| Crystal | Space group | Case | Functional | Remark | Valence band maximum below the vacuum level [eV] |
|---|---|---|---|---|---|
| Bi2SSe2 | Pnma | (001) surface, 11.2 Å film | HSE06 | - | 5.9 |
| RbKPtTe2 (rubidium potassium platinum telluride) | Imm2, orthorhombic | (100) surface, 4.0 Å thick | HSE06 | - | 4.1 |
| W2S3Te | Cm | sheet, 1 layer | LDA | doubtful | 6.0 |
| SnSeTe | C2/m, monoclinic | (110) surface, 3.8 Å thick | TM | - | 5.8 |
| AgAlO2 | I-42d | (110) surface, 10.5 Å film | BLYP | - | 5.7 |
| Cu2CdSiS3Se | Cm, monoclinic | (010) surface, 3.9 Å thick | PBEsol | - | 5.7 |
| Ba2CaUO6 (barium calcium uranium oxide) | P21/c, monoclinic | (010) surface, 12.2 Å thick | HSEsol | - | 5.7 |
| BaAuBiSe3 (barium gold bismuth selenide) | P21/m, monoclinic | (010) surface, 4.2 Å thick | HSE06 | doubtful: the cells may differ in a second way, such as a distortion that only some of them made, so their differences needn't come from the stated change | 5.2 |
| InGa3Al2N6 | P31m | (10-10) surface, 14.5 Å film | N12-SX | - | 6.5 |
| CaAg2TeSe4 | Imma, orthorhombic | (110) surface, 5.7 Å thick | r2SCAN | - | 5.3 |
| Pb4SnSe2Te3 | Imm2, orthorhombic | (100) surface, 8.9 Å thick | HSE06 | - | 4.9 |
| ZrMoN2 | P31m | (10-10) surface, 6.0 Å film | HISS | - | 3.3 |
| InSbSnS | R3m, rhombohedral | (11-20) surface, 9.5 Å thick | optB86b-vdW | - | 4.8 |
| BaGeOsO6 | P312 | (11-20) surface, 10.3 Å film | vdW-DF3-opt1 | - | 5.5 |
| Rb2BaSn2Se4 | C2/m | (100) surface, 8.1 Å film | HSE12 | - | 5.3 |
| Cs2PbCl2Br2 | I4/mmm, tetragonal | (100) surface, 14.0 Å thick | PBEsol | - | 5.2 |
| InGa4As4Sb | Imm2, orthorhombic | (010) surface, 8.3 Å thick | r2SCAN+D3(BJ) | - | 4.8 |
| MgCdZn3Te5 (magnesium cadmium zinc telluride) | - | (010)-oriented slab, slab thickness of about 9 Å, indexed in the ordered cell, Te atoms nearest the surface replaced with O | PBEsol | - | 5.2 |
| In5N2As2Sb | R3m, rhombohedral | (11-20) surface, 4.0 Å thick | HSE06 | - | 5.6 |
| LaCoO3 (lanthanum cobaltate) | Pnma, orthorhombic | (001) surface, 5.4 Å thick | HSE06 | - | 6.4 |
| RbHS (rubidium bisulfide) | R3m, rhombohedral | (11-20) surface, 15.5 Å thick | MVS | - | 5.0 |
| CaPbO3 (calcium metaplumbate) | Pnma, orthorhombic | (001) surface, 11.3 Å thick | r2SCAN+rVV10 | - | 6.3 |
| Mg4ZnSe5 (magnesium zinc selenide) | R3m, rhombohedral | (11-20) surface, 6.2 Å thick | HLE17 | - | 7.1 |
| Na3GaI4 (sodium gallium iodide) | I4/mmm, tetragonal | (100) surface, 6.4 Å thick | HSE12 | - | 5.7 |